Crystal & Symmetry & Theory & Remark & Result \\
\hline
SrSi2 & P4332 & HSE06+SOC & - & undoped conductivity over relaxation time (300 K) 2.2 ×10¹⁸ per Ω m s; undoped conductivity over relaxation time (600 K) 8.4 ×10¹⁸ per Ω m s; undoped conductivity over relaxation time (900 K) 15 ×10¹⁸ per Ω m s \\
orthorhombic PtHfSi & #62 & HSE06+SOC & - & undoped conductivity over relaxation time (a, 300 K) 14 ×10¹⁸ per Ω m s; undoped conductivity over relaxation time (a, 600 K) 17 ×10¹⁸ per Ω m s; undoped conductivity over relaxation time (a, 900 K) 20 ×10¹⁸ per Ω m s; undoped conductivity over relaxation time (b, 300 K) 28 ×10¹⁸ per Ω m s; undoped conductivity over relaxation time (b, 600 K) 33 ×10¹⁸ per Ω m s; undoped conductivity over relaxation time (b, 900 K) 41 ×10¹⁸ per Ω m s \\
orthorhombic HgCu$_{2}$SiS$_{4}$ & #31 & r²SCAN+SOC & The undoped crystal's own electrons and holes change the coefficient by 10 μV/K or more up to 10¹⁸ per cm³ at 600 K and up to 10¹⁹ at 900 K, and the second set's often at heavier doping and lower temperature too. Those values, of which some even have their sign reversed, hang on the gap, and on giving electrons and holes the same relaxation time. r2SCAN usually makes a gap too narrow. HSE06 gives these bands a gap of 1.64 eV & undoped conductivity over relaxation time (600 K) 0.0043 ×10¹⁸ per Ω m s; undoped conductivity over relaxation time (900 K) 0.087 ×10¹⁸ per Ω m s \\
triclinic C$_{7}$H$_{4}$N$_{3}$OTl & #2 & r²SCAN+SOC & The holes are so heavy that they may hop rather than move in bands, which the calculation assumes & undoped conductivity over relaxation time (900 K) 2.8e-05 ×10¹⁸ per Ω m s \\